DFT results

formula & symmetry & case & method & remark & result & experiment \\
\hline
Pd-Cu-Zn compound Pd9CuZn2 & P4/mmm & Ga(Zn) center, site fraction 1/8 & r²SCAN-L & - & DOS within ~0.4 eV of E_F 0.839 states/eV per atom & - \\
Au14ZnIn & P4/mmm & neutral B interstitial, 32-atom cell & DFT (r2SCAN) & - & DOS within ~0.4 eV of E_F 0.284 states/eV per atom & - \\
hafnium titanium silicide HfTi3Si4 & Pmc21 & neutral V(Ti) center (site 1 of 2), 32-atom host supercell & hybrid DFT (HSE06) & - & DOS within ~0.4 eV of E_F 0.341 states/eV per atom & - \\
barium lanthanum zirconium oxide Ba2LaZrO6 & C2/m & neutral V(Ba) center, 30-atom host supercell & hybrid DFT (HSE06) & doubtful: the cells may differ in a second way, such as a distortion that only some of them made, so their differences needn't come from the stated change & DOS within ~0.4 eV of E_F 0.637 states/eV per atom & - \\
nickel hafnium phosphide NiHfP2 & P4/nmm & neutral C(i) center, 32-atom host supercell & DFT (LDA) & doubtful: the average over energy may be far from the value at the Fermi level itself, and can even change the other way & DOS within ~0.4 eV of E_F 0.407 states/eV per atom & - \\
ZrTe & P-6m2 & Pb substituting for Zr, 1 in 18 & DFT-PBEsol & - & DOS within ~0.4 eV of E_F 0.347 states/eV per atom & - \\
Mg3Y3PdCuAl & P3 & - & BEEF-vdW & - & DOS within ~0.4 eV of E_F 0.747 states/eV per atom & - \\
GeNb2SiSb2 & P-4m2 & neutral Ge(i) center, 24-atom host supercell & DFT (r2SCAN) & - & DOS within ~0.4 eV of E_F 0.376 states/eV per atom & - \\
Ti3Ag3S8 & R-3m & neutral Ti interstitial, 28-atom cell & hybrid DFT (HSE06) & doubtful: the cells may differ in a second way, such as a distortion that only some of them made, so their differences needn't come from the stated change & DOS within ~0.4 eV of E_F 0.278 states/eV per atom & - \\
TaNbW6 & P4/mmm & neutral Nb-on-Ta antisite, 32-atom cell & optB88-vdW & - & DOS within ~0.4 eV of E_F 0.422 states/eV per atom & - \\
hafnium antimonide HfSb & P213 & Zr(Hf) center, site fraction 1/16 & DFT-PBEsol & - & DOS within ~0.4 eV of E_F 0.412 states/eV per atom & - \\
Y4Ag3Ga & R-3m & - & DFT (LDA) & - & DOS within ~0.4 eV of E_F 0.875 states/eV per atom & - \\
TiTaMoRu & F-43m & Bi substituting for Ta, 1 in 8 & hybrid DFT (HSE06) & - & DOS within ~0.4 eV of E_F 0.628 states/eV per atom & - \\
barium yttrium hafnium oxide Ba3YHf2O9 & P-3m1 & neutral V(Ba) center (site 2 of 2), 30-atom host supercell & hybrid DFT (HSE06) & - & DOS within ~0.4 eV of E_F 0.589 states/eV per atom & - \\
Ca-In-Bi compound CaIn2Bi & P4/mmm & - & r²SCAN+D3(BJ) & - & DOS within ~0.4 eV of E_F 0.420 states/eV per atom & - \\
antiperovskite Sc3InN & - & - & DFT (r2SCAN) & - & DOS within ~0.4 eV of E_F 0.460 states/eV per atom & - \\
Y2CuGeBi & P63/mmc & neutral Y vacancy, 30-atom cell & DFT-PBEsol & - & DOS within ~0.4 eV of E_F 0.416 states/eV per atom & - \\
Pd-Al compound Pd5Al3 & P63/mcm & - & DFT-PBEsol & doubtful: the average over energy may be far from the value at the Fermi level itself, and can even change the other way & DOS within ~0.4 eV of E_F 0.331 states/eV per atom & - \\
hafnium cobalt silicide Hf2CoSi2 & C2/m & - & DFT (r2SCAN) & - & DOS within ~0.4 eV of E_F 0.557 states/eV per atom & - \\
Sc6GeS5 & C2/m & - & r²SCAN+rVV10 & - & DOS within ~0.4 eV of E_F 0.435 states/eV per atom & - \\
yttrium bismuth sulfide Y5Bi4S & I4/m & neutral V(Bi) center, 30-atom host supercell & r²SCAN+SOC & - & DOS within ~0.4 eV of E_F 0.336 states/eV per atom & - \\
Sr4SbP2 & I-42d & - & hybrid DFT (HSE06) & - & DOS within ~0.4 eV of E_F 0.658 states/eV per atom & - \\
rock salt cadmium monoxide & - & Sc(Cd) center, site fraction 1/16 & DFT (r2SCAN) & - & DOS within ~0.4 eV of E_F 0.040 states/eV per atom & - \\
UBi2 (uranium dibismuthide) & P4/nmm & - & MS-B86bl & not the ground state & DOS within ~0.4 eV of E_F 1.871 states/eV per atom; spin polarisation in the vicinity of the Fermi level 72.73 %; largest atomic spin magnetic moment 2.139 Bohr magnetons & ordered moment = 2.1 μB (for U, 80 K) \\